Task: estimate the DFT-HSE06 result for Rh$_\text{Hf}$ in baddeleyite-type hafnium dioxide (charge 0, spin 1/2, about C1 symmetry).
Answer: net spin magnetization summed over all Hf sites 0.01 electrons, net spin magnetization summed over all O sites 0.24 electrons and net spin magnetization summed over all Rh sites 0.76 electrons

Task: estimate the DD-PBE0 on HSE06 geometries result for the (Mg$_\text{Hf}$–Ta$_\text{Hf}$) defect complex in ordered Hf$_{0.5}$Zr$_{0.5}$O$_2$ in Pc (polar orthorhombic phase, Hf and Zr in alternate (001) planes, charge -2, spin 1/2, about C1 symmetry).
Answer: net spin magnetization summed over all Hf sites 0.01 electrons, net spin magnetization summed over all Mg sites 0.00 electrons, net spin magnetization summed over all O sites 0.23 electrons, net spin magnetization summed over all Ta sites 0.67 electrons and net spin magnetization summed over all Zr sites 0.08 electrons